Computed values

- P in bcc Mo (at the Σ13 (431)[-111] STGB), substituting for Mo, 3.95 solute atoms per nm²: r²SCAN (remark: the solute changed the boundary's structure) min. P-Mo interatomic distance, d_min 2.45 Å, smallest distance between two P atoms 2.73 Å, Bader charge of the P solute -0.93 e, change in grain boundary normal expansion with respect to the clean boundary -0.21 Å